{"formula": "single gas-phase pair of neutral S and Te atoms", "case": "state: lowest found, energy reference: free atoms", "xc": "scalar-relativistic PBE0", "remark": "not checked against measurements; the basis may hold a barely bound electron too tightly", "two-body interaction energy at 0.4 Å separation [eV]": 2795.4}
{"formula": "single gas-phase pair of neutral Ba and La atoms", "case": "state: lowest found, energy reference: free atoms", "xc": "scalar-relativistic LDA", "remark": "not checked against measurements", "two-body interaction energy at 0.8 Å separation [eV]": 783.2, "two-body interaction energy at 0.9 Å separation [eV]": 500.2, "two-body interaction energy at 1 Å separation [eV]": 331.9, "two-body interaction energy at 1.1 Å separation [eV]": 228.7, "two-body interaction energy at 1.2 Å separation [eV]": 161.4, "two-body interaction energy at 1.3 Å separation [eV]": 114.8}
{"formula": "single gas-phase pair of neutral Cr and Xe atoms", "case": "state: lowest found, energy reference: free atoms", "xc": "scalar-relativistic PBE0", "remark": "not checked against measurements", "two-body interaction energy at 0.7 Å separation [eV]": 652.7, "two-body interaction energy at 0.8 Å separation [eV]": 410.9, "two-body interaction energy at 0.9 Å separation [eV]": 269.3, "two-body interaction energy at 1 Å separation [eV]": 178.0, "two-body interaction energy at 1.1 Å separation [eV]": 117.5, "two-body interaction energy at 1.2 Å separation [eV]": 79.57}
{"formula": "single gas-phase pair of neutral Ne and I atoms", "case": "state: lowest found, energy reference: free atoms", "xc": "scalar-relativistic CCSD(T)", "remark": "not checked against measurements", "two-body interaction energy at 0.2 Å separation [eV]": 9517.1, "two-body interaction energy at 0.25 Å separation [eV]": 5865.0, "two-body interaction energy at 0.3 Å separation [eV]": 3889.4, "two-body interaction energy at 0.35 Å separation [eV]": 2716.9, "two-body interaction energy at 0.4 Å separation [eV]": 1940.3, "two-body interaction energy at 0.45 Å separation [eV]": 1402.2}